{"formula": "β-silicon nitride", "sg": "P6₃/m", "case": "P-Ti pair (P_Si–Ti_Si), charge 0, C1 symmetry", "xc": "RPBE at r2SCAN's lattice", "defect bond length d_P-N (shortest) [Å]": 1.591}